Computed values

Calculations on the reaction Ru(PhEt)(chd)* → Ru(PhEt)* + chd* on Ru(0001) precovered with 0.6 PhEt per nm² (1.59 nm² cell, PhEt: ethylbenzene, chd: 1,3-cyclohexadiene) with harmonic transition-state theory on RPBE//rev-vdW-DF2 (remark: the barrier may be too high, as the path starts above the reactants' lowest state; may be too fast, as any rise to the separated fragments isn't counted; further bonds break past the saddle; the reactant is unbound in this method, so this means little) yield a base-10 logarithm of the forward reaction rate constant in s⁻¹ at 200 °C of -27.9, a base-10 logarithm of the forward reaction rate constant in s⁻¹ at 300 °C of -20.4 and a base-10 logarithm of the forward reaction rate constant in s⁻¹ at 400 °C of -15.2.

With harmonic transition-state theory on optB88-vdW//rev-vdW-DF2, we obtain for the CH$_2$OH* → CHOH* + H* step on the (101) face of Al/Cu-terminated θ-CuAl$_2$ (remark: the same calculation in rev-vdW-DF2 missed its lab check on barriers) a base-10 logarithm of the forward reaction rate constant in s⁻¹ at 200 °C of -1.3, a base-10 logarithm of the forward reaction rate constant in s⁻¹ at 300 °C of 1.1, a base-10 logarithm of the forward reaction rate constant in s⁻¹ at 400 °C of 2.8 and a log₁₀(k_−1/s⁻¹), reverse step, per site with θ = 1 for each reacting adsorbate, T = 300 °C of 5.6.

Calculations on the reaction Co(Me-amd)2* → Co(Me-amd)* + Me-amd* on Si-terminated CoSi2(111) precovered with 16.1 Si per nm² (1.49 nm² cell, Me-amd: N,N'-dimethylacetamidinate) with harmonic transition-state theory on r2SCAN+rVV10//rev-vdW-DF2 (remark: the same calculation in rev-vdW-DF2 missed its lab check on clean surfaces' barriers; the saddle has no imaginary mode on a rigid slab; may be too fast, as any rise to the separated fragments isn't counted; may be bound too weakly, as this method favours another spin) yield a base-10 logarithm of the forward reaction rate constant in s⁻¹ at 200 °C of 3.1, a base-10 logarithm of the forward reaction rate constant in s⁻¹ at 300 °C of 4.8, a base-10 logarithm of the forward reaction rate constant in s⁻¹ at 400 °C of 6.0 and a log10 of the probability of reaction per surface impingement from the gas at 300 °C of 0.0.

Calculations on the reaction CH4* → CH3* + H* on Ir(211) precovered with 8.2 CH3 per nm² (1.09 nm² cell) with harmonic transition-state theory on rev-vdW-DF2 (remark: this method missed its lab check on clean surfaces' barriers; the barrier may be too high, as the path starts above the reactants' lowest state) yield a base-10 logarithm of the forward reaction rate constant in s⁻¹ at 200 °C of -3.5, a base-10 logarithm of the forward reaction rate constant in s⁻¹ at 300 °C of -1.2, a base-10 logarithm of the forward reaction rate constant in s⁻¹ at 400 °C of 0.3, a log₁₀(k_−1/s⁻¹), reverse step, per site with θ = 1 for each reacting adsorbate, T = 300 °C of 8.2 and a log10 γ (reaction probability per gas-phase collision with the surface, no blocking by the layer, 300 °C) of -12.6.

With harmonic transition-state theory on optB88-vdW//rev-vdW-DF2, we obtain for the reaction HI* → H* + I* on Rh(111) precovered with 2.5 Me-amd per nm² (1.57 nm² cell, Me-amd: N,N'-dimethylacetamidinate) (remark: the same calculation in rev-vdW-DF2 missed its lab check on clean surfaces' barriers; the saddle is mainly another motion than the bond's breaking) a base-10 logarithm of the forward reaction rate constant in s⁻¹ at 200 °C of 12.2, a base-10 logarithm of the forward reaction rate constant in s⁻¹ at 300 °C of 12.3, a base-10 logarithm of the forward reaction rate constant in s⁻¹ at 400 °C of 12.3 and a log₁₀(k_−1/s⁻¹), reverse step, per site with θ = 1 for each reacting adsorbate, T = 300 °C of -4.3.

Calculations on Al(C$_2$H$_5$)Cl$_2$* dissociation to Al(C$_2$H$_5$)Cl* + Cl* on the (110) face of Al-terminated D0₂₃ (ZrAl3-type) ZrAl$_3$ with harmonic transition-state theory on r2SCAN+rVV10//rev-vdW-DF2 (remark: the same calculation in rev-vdW-DF2 missed its lab check on barriers) yield a base-10 logarithm of the forward reaction rate constant in s⁻¹ at 200 °C of 11.2, a base-10 logarithm of the forward reaction rate constant in s⁻¹ at 300 °C of 11.5, a base-10 logarithm of the forward reaction rate constant in s⁻¹ at 400 °C of 11.7, a log₁₀(k_−1/s⁻¹), reverse step, per site with θ = 1 for each reacting adsorbate, T = 300 °C of 11.2 and a log10 of the probability of reaction per surface impingement from the gas at 300 °C of 0.0.

Calculations on the reaction Ti(N(CH3)2)2Cl2* + SiI3* → Ti(N(CH3)2)2Cl* + SiClI3* on Si-terminated C49-TiSi2(021) (axes a < c < b) with harmonic transition-state theory on rev-vdW-DF2 (remark: this method missed its lab check on barriers; the surface itself rearranges; an adsorbate has partly split; further bonds break past the saddle) yield a log10 of the forward rate coefficient in s⁻¹ per surface site at 200 °C, for unit coverages of the reactants of -0.9, a log10 of the forward rate coefficient in s⁻¹ per surface site at 300 °C, for unit coverages of the reactants of 1.7 and a log10 of the forward rate coefficient in s⁻¹ per surface site at 400 °C, for unit coverages of the reactants of 3.5.

With harmonic transition-state theory on optB88-vdW//rev-vdW-DF2, we obtain for the reaction Mo(PhEt)2* → Mo(PhEt)* + PhEt* on Mo(110) precovered with 9.1 CO per nm² (1.75 nm² cell, PhEt: ethylbenzene) (remark: the same calculation in rev-vdW-DF2 missed its lab check on clean surfaces' barriers; includes a transfer of charge that depends on the cell, and is probably overstated; the path may rise further; only an estimate, as no saddle converged; may be too fast, as any rise to the separated fragments isn't counted) a base-10 logarithm of the forward reaction rate constant in s⁻¹ at 200 °C of -2.1, a base-10 logarithm of the forward reaction rate constant in s⁻¹ at 300 °C of 0.2 and a base-10 logarithm of the forward reaction rate constant in s⁻¹ at 400 °C of 1.8.

Calculations on the cleavage of one H atom from adsorbed CH$_2$NH to form CH$_2$N* and H* on the Sc/Si termination of ScSi(010) (axes chosen so that c < a < b) with harmonic transition-state theory on rev-vdW-DF2 (remark: this method missed its lab check on barriers) yield a base-10 logarithm of the forward reaction rate constant in s⁻¹ at 200 °C of 3.3, a base-10 logarithm of the forward reaction rate constant in s⁻¹ at 300 °C of 5.0, a base-10 logarithm of the forward reaction rate constant in s⁻¹ at 400 °C of 6.3, a log₁₀(k_−1/s⁻¹), reverse step, per site with θ = 1 for each reacting adsorbate, T = 300 °C of 2.2 and a log10 of the probability of reaction per surface impingement from the gas at 300 °C of 0.0.

Calculations on the reaction Ni(EtCp)2* → Ni(EtCp)* + (EtCp)* on Al-terminated Ni2Al3(10-11) with harmonic transition-state theory on r2SCAN+rVV10//rev-vdW-DF2 (remark: the same calculation in rev-vdW-DF2 missed its lab check on barriers; may include the slab's own magnetism; DFT didn't follow the whole path; the saddle is mainly another motion than the bond's breaking) yield a base-10 logarithm of the forward reaction rate constant in s⁻¹ at 200 °C of 6.6, a base-10 logarithm of the forward reaction rate constant in s⁻¹ at 300 °C of 7.8, a base-10 logarithm of the forward reaction rate constant in s⁻¹ at 400 °C of 8.7, a log₁₀(k_−1/s⁻¹), reverse step, per site with θ = 1 for each reacting adsorbate, T = 300 °C of -22.1 and a log10 of the probability of reaction per surface impingement from the gas at 300 °C of 0.0.

With harmonic transition-state theory on r2SCAN+rVV10//rev-vdW-DF2, we obtain for the surface reaction SiF$_2$(a) → SiF(a) + F(a) on the Si termination of HfSi(210) (unit cell axes b < c < a) (remark: the same calculation in rev-vdW-DF2 missed its lab check on barriers) a base-10 logarithm of the forward reaction rate constant in s⁻¹ at 200 °C of 9.6, a base-10 logarithm of the forward reaction rate constant in s⁻¹ at 300 °C of 10.1, a base-10 logarithm of the forward reaction rate constant in s⁻¹ at 400 °C of 10.6, a log₁₀(k_−1/s⁻¹), reverse step, per site with θ = 1 for each reacting adsorbate, T = 300 °C of 10.9 and a log10 of the probability of reaction per surface impingement from the gas at 300 °C of 0.0.

With harmonic transition-state theory on RPBE//rev-vdW-DF2, we obtain for the reaction Al(CH$_3$)$_3$* → Al(CH$_3$)$_2$* + CH$_3$* on Al-terminated RuAl(100) precovered with 1.9 PF$_3$ per nm² (cell cross-section 1.07 nm^2) (remark: an adsorbed state may be short-lived) a base-10 logarithm of the forward reaction rate constant in s⁻¹ at 200 °C of 6.3, a base-10 logarithm of the forward reaction rate constant in s⁻¹ at 300 °C of 7.5 and a base-10 logarithm of the forward reaction rate constant in s⁻¹ at 400 °C of 8.4.

Calculations on the reaction Ta(NH2)Cp(CO)2* → Ta(NH2)Cp(CO)* + CO* on N-terminated ε-TaN(10-11) with harmonic transition-state theory on RPBE//rev-vdW-DF2 yield a base-10 logarithm of the forward reaction rate constant in s⁻¹ at 200 °C of 9.7, a base-10 logarithm of the forward reaction rate constant in s⁻¹ at 300 °C of 10.3, a base-10 logarithm of the forward reaction rate constant in s⁻¹ at 400 °C of 10.7 and a log₁₀(k_−1/s⁻¹), reverse step, per site with θ = 1 for each reacting adsorbate, T = 300 °C of 6.1.

With harmonic transition-state theory on optB88-vdW//rev-vdW-DF2, we obtain for the reaction Pt(MeCp)(CH3)3* → Pt(cyclo[C(CH2)CHCHCHCH])(CH3)3* + H* on Pt(111) (remark: the same calculation in rev-vdW-DF2 missed its lab check on barriers) a base-10 logarithm of the forward reaction rate constant in s⁻¹ at 200 °C of 5.5, a base-10 logarithm of the forward reaction rate constant in s⁻¹ at 300 °C of 6.9, a base-10 logarithm of the forward reaction rate constant in s⁻¹ at 400 °C of 7.8 and a log10 of the probability of reaction per surface impingement from the gas at 300 °C of 0.0.

Calculations on the elementary step AlI$_3$(ads) + CuI(ads) → AlI$_4$(ads) + Cu(ads) on η2-CuAl(001) (Al/Cu termination, axes b < c < a) with harmonic transition-state theory on RPBE//rev-vdW-DF2 (remark: only an estimate, as no saddle converged; further bonds break past the saddle) yield a log10 of the forward rate coefficient in s⁻¹ per surface site at 200 °C, for unit coverages of the reactants of -0.1, a log10 of the forward rate coefficient in s⁻¹ per surface site at 300 °C, for unit coverages of the reactants of 2.1, a log10 of the forward rate coefficient in s⁻¹ per surface site at 400 °C, for unit coverages of the reactants of 3.7 and a log₁₀(k_−1/s⁻¹), reverse step, per site with θ = 1 for each reacting adsorbate, T = 300 °C of 7.8.

Calculations on the reaction SiBr2CH3* → CH3* + SiBr2* on Mo/Si-terminated tetragonal MoSi2(110) with harmonic transition-state theory on rev-vdW-DF2 (remark: this method missed its lab check on barriers) yield a base-10 logarithm of the forward reaction rate constant in s⁻¹ at 200 °C of -3.1, a base-10 logarithm of the forward reaction rate constant in s⁻¹ at 300 °C of -0.4, a base-10 logarithm of the forward reaction rate constant in s⁻¹ at 400 °C of 1.5 and a log₁₀(k_−1/s⁻¹), reverse step, per site with θ = 1 for each reacting adsorbate, T = 300 °C of 4.4.

With harmonic transition-state theory on rev-vdW-DF2, we obtain for the reaction Hf(HCl)Cp(NH)Cl2* → HfCp(NH)Cl2* + HCl* on Hf/N-terminated HfN(100) (remark: this method missed its lab check on barriers; an adsorbate's ring lies on the surface, and has nearly left its metal; the barrier may be far too high, as the path may not begin at the reactant's lowest pose; only an estimate, as no saddle converged; a reactant or product has no intact minimum) a base-10 logarithm of the forward reaction rate constant in s⁻¹ at 200 °C of 6.7, a base-10 logarithm of the forward reaction rate constant in s⁻¹ at 300 °C of 7.7 and a base-10 logarithm of the forward reaction rate constant in s⁻¹ at 400 °C of 8.4.

Calculations on the reaction TiCpCl* → Ti(Cp)* + Cl* on Si/Ti-terminated Ti5Si3(0001) with harmonic transition-state theory on RPBE//rev-vdW-DF2 (remark: the program warned about an electronic state) yield a base-10 logarithm of the forward reaction rate constant in s⁻¹ at 200 °C of 11.3, a base-10 logarithm of the forward reaction rate constant in s⁻¹ at 300 °C of 11.7, a base-10 logarithm of the forward reaction rate constant in s⁻¹ at 400 °C of 11.9 and a log₁₀(k_−1/s⁻¹), reverse step, per site with θ = 1 for each reacting adsorbate, T = 300 °C of 1.9.

With harmonic transition-state theory on RPBE//rev-vdW-DF2, we obtain for Co(0001): H$_2$O$_2$* → 2 OH* (remark: only an estimate, as no saddle converged) a base-10 logarithm of the forward reaction rate constant in s⁻¹ at 200 °C of 12.4, a base-10 logarithm of the forward reaction rate constant in s⁻¹ at 300 °C of 12.6, a base-10 logarithm of the forward reaction rate constant in s⁻¹ at 400 °C of 12.8, a log₁₀(k_−1/s⁻¹), reverse step, per site with θ = 1 for each reacting adsorbate, T = 300 °C of -16.9 and a log10 of the probability of reaction per surface impingement from the gas at 300 °C of -2.6.